Computed values

| formula | symmetry | system | theory | remark | result |
|---|---|---|---|---|---|
| tetragonal Pt5Y2P2 | #123 | - | GGA-PBEsol | - | elastic stiffness coefficient c44 45.87 GPa; Poisson's ratio (Voigt–Reuss–Hill average) 0.380; aggregate compressional wave velocity VP 4.165 km s⁻¹; transverse acoustic velocity vT in polycrystalline form 1.830 km s⁻¹; elastic-constant Debye temperature TD 241.2 K |
| cubic Co5Ti | #216 | lattice parameters set to HfCo5 values | r²SCAN | doubtful | elastic stiffness coefficient c44 91.49 GPa; largest atomic spin magnetic moment 1.960 μ_B; Poisson's ratio (Voigt–Reuss–Hill average) 0.303; aggregate compressional wave velocity VP 5.401 km s⁻¹; transverse acoustic velocity vT in polycrystalline form 2.869 km s⁻¹; elastic-constant Debye temperature TD 411.5 K |